First-principles data

Compound & Space group & Case & Method & Remark & Defect formation energy [eV] \\
\hline
InAl$_7$N$_8$ & Cm, #8 & neutral nitrogen self-interstitial, 32-atom cell, from the pure elements & r2SCAN+D3(BJ)-ATM & - & 4.02 \\
MoSi & P4/nmm & neutral H interstitial, 32-atom cell, Mo-rich & r2SCAN & - & 0.45 \\
TaMoCuAl$_8$ & Cm, #8 & neutral copper-on-aluminum antisite (next to 8 Al, 1 Mo and 3 Ta), 33-atom cell, from the pure elements & LDA & doubtful: it includes the strain energy of another functional's geometry & 0.55 \\
Ti$_2$MoPd & Fm$\bar{3}$m, #225 & neutral palladium-on-titanium antisite, 32-atom cell, from the pure elements & optB86b-vdW & doubtful: it includes the strain energy of another functional's geometry & 1.19 \\
double perovskite Bi$_2$MnNiO$_6$ & P2$_1$/c, #14 & neutral nickel monovacancy, 40-atom cell, from the pure elements & r2SCAN & - & 2.92 \\
RbO$_8$ & P4/mmm, #123 & neutral interstitial hydrogen atom, 36-atom cell, O-rich & SOGGA & doubtful: it includes the strain energy of another functional's geometry & 2.65 \\
Mg$_{10}$LaPd$_2$ & P$\bar{1}$, #2 & neutral magnesium monovacancy (8-fold site), 26-atom cell, from the pure elements & PBEsol & doubtful: it relaxed to a cell whose proportions differ from the given one's by over 8% & 0.70 \\
CaMg2La & Fm-3m & neutral Ca vacancy, 32-atom cell, from the pure elements & MS0 & doubtful: it includes the strain energy of another functional's geometry & 1.88 \\
ScHfPtPd & F$\bar{4}$3m, #216 & neutral platinum-on-hafnium antisite, 32-atom cell, from the pure elements & r2SCAN & - & -1.12 \\
Sr$_4$SbBr$_5$ & C2/m, #12 & neutral bromine monovacancy (site 3 of 3), 30-atom cell, from the pure elements & HSE06 & - & 4.25 \\
NbNi5 & F-43m & neutral Ni vacancy (6-fold site), 24-atom cell, Nb-rich & r2SCAN+rVV10 & - & 1.37 \\
HfNbSn$_2$S$_8$ & - & neutral sulfur monovacancy (site 5 of 8) in a sheet, 36-atom cell, from the pure elements & r2SCAN+D3(BJ)-ATM & - & 2.42 \\
GaAl$_2$BAs$_4$ & R3m, #160 & neutral aluminum-on-arsenic antisite (next to 1 Al and 3 B), 32-atom cell, from the pure elements & HSE06 & doubtful: it includes the strain energy of another functional's geometry & 1.96 \\
In2Ga2SSe3 & P1 & neutral Ga vacancy (site 3 of 4), 32-atom cell, from the pure elements & rVV10 & doubtful & 2.05 \\
Ga8PAs4Sb3 & Cm & neutral As vacancy (site 4 of 4), 32-atom cell, from the pure elements & LDA & doubtful: it includes the strain energy of another functional's geometry & 2.98 \\
HfNi$_4$Al$_3$ & P4/mmm, #123 & neutral aluminum-on-hafnium antisite, 32-atom cell, from the pure elements & rev-vdW-DF2 & doubtful: it includes the strain energy of another functional's geometry & -0.03 \\
Na$_2$CdSiSe$_4$ & I$\bar{4}$2m, #121 & neutral selenium self-interstitial, 32-atom cell, from the pure elements & PET-OMAD-S (machine-learned potential) & - & 1.36 \\
Bi2Sb2STe5 & Cm & neutral S-on-Sb antisite (site 2 of 2), 30-atom cell, from the pure elements & PBEsol+D3 & doubtful: it includes the strain energy of another functional's geometry & 1.49 \\
YAlSn$_2$ & P4/mmm, #123 & neutral interstitial hydrogen atom, 32-atom cell, from the pure elements & rVV10 & doubtful: it includes the strain energy of another functional's geometry & 0.87 \\
Na$_2$TlPS$_4$ & I$\bar{4}$2m, #121 & neutral phosphorus-on-sodium antisite, 32-atom cell, from the pure elements & PBEsol & - & 3.80 \\
InBiO$_4$ & P2/c, #13 & neutral indium-on-bismuth antisite, 24-atom cell, from the pure elements & SevenNet-l3i5+D3(BJ) (machine-learned potential) & - & 1.00 \\
Ca$_3$Pt$_3$Cu & Cmcm, #63 & neutral copper monovacancy, 42-atom cell, from the pure elements & GAM & doubtful: it includes the strain energy of another functional's geometry & 0.45 \\
MgV$_2$Cl$_6$ & C2/m, #12 & neutral chlorine monovacancy (next to 2 Mg and 1 V), 27-atom cell, from the pure elements & MS1 & not the ground state; doubtful: it includes the strain energy of another functional's geometry & 4.18 \\
Sr$_2$Au$_4$InGa$_3$ & P$\bar{4}$m2, #115 & neutral strontium monovacancy, 30-atom cell, from the pure elements & MS1 & doubtful: it includes the strain energy of another functional's geometry & 3.50 \\
MgCd$_2$Zn$_4$O$_7$ & Cm, #8 & neutral oxygen monovacancy (site 4 of 7), 42-atom cell, from the pure elements & r2SCAN & - & 4.22 \\
Ca$_3$Ag$_2$Al$_7$ & R$\bar{3}$m, #166 & neutral interstitial carbon atom, 48-atom cell, from the pure elements & r2SCAN+D3(BJ)-ATM+SOC & - & 1.79 \\
Ga$_4$BAs$_5$ & I$\bar{4}$, #82 & neutral boron self-interstitial, 40-atom cell, from the pure elements & mBEEF & doubtful: it includes the strain energy of another functional's geometry & 3.31 \\
BaMo$_6$Te$_6$ & P$\bar{6}$, #174 & neutral molybdenum monovacancy (site 1 of 2), 26-atom cell, from the pure elements & HSE06 & doubtful: it includes the strain energy of another functional's geometry & 2.77 \\
Hg$_3$As$_2$Cl$_2$ & P$\bar{1}$, #2 & neutral chlorine monovacancy, 35-atom cell, from the pure elements & LDA & doubtful: it includes the strain energy of another functional's geometry & 3.05 \\
Cs$_2$TlCl$_5$ & I4mm, #107 & neutral cesium monovacancy, 32-atom cell, from the pure elements & r2SCAN+rVV10 & doubtful: it includes the strain energy of another functional's geometry & 6.15 \\
BaPt$_4$Al$_6$ & P$\bar{6}$m2, #187 & neutral platinum monovacancy (8-fold site), 33-atom cell, from the pure elements & r2SCAN+rVV10+SOC & doubtful: it includes the strain energy of another functional's geometry & 2.83 \\
In$_4$NP$_3$ & Pmm2, #25 & neutral nitrogen monovacancy, 32-atom cell, from the pure elements & LDA & - & 1.50 \\